Computed values

## F-terminated Si(100)-(2×1) (one F per dimer atom), etch step F2(g) → F (on a further Si and a further Si) + F (on the site's neighbour Si), with the surface's Si-Si parted (the first reaction of F2 near the C-Si back bond of (*Si)2(*SiF)CF; C in place of the reacting Si atom), 1.18 nm² slab model
r²SCAN+rVV10 results
remark: not checked against measurements
adsorption energy of the pre-reaction complex (negative if exothermic): -0.17 eV
product energy minus the sum of the isolated reactant energies: -6.15 eV

## OH-covered amorphous SiO2 (4.1 nm⁻²), etch step (*O)2SiF(OH) + H2O(g) → (*O)SiF(OH)2 + *OH (H2O breaking the Si-O back bond), initial Si site coordination: 1 F at 1.59 Å + 3 O at 1.59/1.61/1.63 Å, A_cell = 1.45 nm²
r²SCAN+rVV10 results
remark: not checked against measurements; one patch of a glass that a learned potential made; one site of one small amorphous model; the reference surface relaxed to a lower form; the surface is metastable, as it has a lower form
adsorption energy of the unreacted molecule (negative = exothermic): -0.82 eV
reaction energy with the separated reactants as the zero of energy: -0.16 eV
best-site reaction energy, ΔEr, with the separated reactants as the zero of energy: -0.52 eV

## amorphous HfO2 with 6.7 F per nm², ligand transfer F* + Si(CH3)3(NMe2) → NMe2* + SiF(CH3)3, which hands NMe2 to a top Hf atom (originally bonded to 5 F and 1 O), 1.19 nm² cell
RPBE//r²SCAN+rVV10 results
remark: not checked against measurements; one patch of a glass that a learned potential made; the surface is metastable, as it has a lower form
adsorption energy of the unreacted molecule (negative = exothermic): 0.16 eV
energy of the adsorbed product state with respect to the separated reactants: 0.68 eV
energy of reaction from isolated reactants to desorbed products, with the surface in its most stable structure found: 0.15 eV

## 2×1-reconstructed Ge(001), otherwise H-terminated, reaction Si2H6(g) → SiH3* + SiH3* (dissociative adsorption; SiH3 goes to the Ge atom and SiH3 to the Si atom) at the two atoms of one dimer (bare Ge and bare Si), lateral cell area of 2.56 nm²
HSE06-D3(BJ)//r²SCAN+rVV10 results
remark: not checked against measurements
precursor-state adsorption energy before reaction (negative = bound): -0.70 eV
reaction energy with the separated reactants as the zero of energy, to the product: -2.55 eV